Calculated properties

| Formula | System | Functional | Remark | Harmonic frequency ω [1/cm] |
|---|---|---|---|---|
| (101) surface of α-cristobalite SiO2 with 4.9 Q³ silanols/nm² | band of the Si-O stretch of OH bonded to Si (mixed with the bend of OH bonded to Si; one mode per cell) at the reacting site after the step O-Hf(OMe)3* → O-HfH(OMe)2* + H2C=O (earlier: Hf(OMe)4 monomer binds at O-H and loses OMe as MeOH), in-plane cell area of 1.6 nm² | PBEsol | such values missed their lab check in r2SCAN+rVV10; another conformer than in r2SCAN+rVV10; the product may have lower forms | 917 |